Calculations on the (010) surface of Li2ZnGeO4 (space group C2/m) (5.8 Å film) with PBE+D3 (remark: doubtful: it includes the strain energy of another functional's geometry) yield a specific surface energy of 1.6 J/m2.

With DFT (r2SCAN), we obtain for the (110) surface of HfZrC2 (space group P4/mmm) (4.7 Å film) a specific surface energy of 1.8 J/m2.